First-principles data

## amorphous Ga-Zn-O with Ga:Zn = 1:2, O atom (bonded to 2 Ga and 1 Zn at 1.82 to 1.93 Å), non-defective cell, melt-quench realization 6
HSE06 on r2SCAN geometries results
remark: such values missed their lab check; a learned potential made the glass
oxygen-17 quadrupolar coupling C_Q: 5.44 MHz